First-principles data

Re solute at the Σ5(210)[001] STGB in fcc Cu (0.86 nm² per solute atom) was studied in GGA-PBEsol (remark: the same calculation in r2SCAN missed its lab check), where its E_seg at the most favorable segregation site, relative to a substitutional site in bulk Cu (negative if bound) equals -0.17 eV.

Within r²SCAN, W at the coincidence interface of Cu(111) with N-terminated WC-type TaN(0001) (substituting on the most compressed Cu site, one solute atom per 0.66 nm², matched at 4:3 surface cells, rotated by 30°, TaN strained by -0.6% and -0.6%) (remark: not checked against measurements; an idealized interface, with no sites tried inside the TaN; the two sides sheared, so it depends on the coverage) is found to have a segregation energy ΔE_seg from a bulk Cu substitutional site (negative if bound) of 0.21 eV.

Mn at the coincidence interface of Cu(111) with two sheets of 2H-MoS2 (1.04 nm² of interface per solute atom, surface cell ratio 19:12, relative rotation 6.6°, residual MoS2 strain -0.2% / -0.2%) was studied in rev-vdW-DF2 (remark: not checked against measurements; an idealized interface, with no sites tried inside the MoS2), where its E_seg at the most favorable segregation site, relative to a substitutional site in bulk Cu (negative if bound) equals -0.05 eV.

Br dopant at the coincident-lattice interphase boundary between Cu(111) and body-centred cubic Ta(110) (solute substituted into the most open Cu site, one per 0.78 nm², 14:10 surface cells matched, rotation angle 10.2°, Ta strains 3.1% and -2.7%) was studied in r²SCAN (remark: not checked against measurements; an idealized interface, with no sites tried inside the Ta), where its segregation energy ΔE_seg from a bulk Cu substitutional site (negative if bound) equals -0.79 eV.